With r2SCAN+rVV10, we obtain for a full inhibitor layer of (dimethylamino)trimethylsilane (bound by SiMe3(NMe2) + H* → SiC3H9* + C2H7N) on amorphous MoO₃ slab with a surface OH density of 4.1 per nm², modeling the native oxide on molybdenum (supercell area 1.46 nm², surface density 2.7 molecules per nm²) (remark: one patch of a glass that a learned potential made) a slab highest occupied molecular orbital (HOMO) energy, E − E_vac of -6.70 eV and an energy of the slab's lowest empty electronic level with the vacuum level at zero of -4.41 eV.
Calculations on the etch step (*O)3SiCl + HF(g) → (*O)2SiClF + *OH (HF breaking the Si-O back bond) on OH-terminated SiO₂(101) (α-cristobalite, single silanols, 4.9 OH nm⁻²) (cell area 1.63 nm²) with r2SCAN+rVV10 yield a highest occupied orbital energy of the initial slab on the absolute vacuum scale of -8.23 eV, a LUMO level of the slab before the etch step (E_vac = 0) of -1.58 eV and a Δμ⊥ per cell (initial surface → TS, outward positive) of -0.03 e Å.